Simulation summary

At the r²SCAN-D4//ωB97X-D3(BJ) level, gaseous AlCl(OSiH3) (name: chloro(siloxo)aluminium) (remark: not checked against measurements) shows an ionization energy without geometry relaxation of 8.67 eV, an adiabatic ionization potential of 7.60 eV, an electron affinity at the fixed neutral geometry of 1.43 eV, an adiabatic electron affinity Eea of 1.94 eV and a VDE (anion) of 2.54 eV.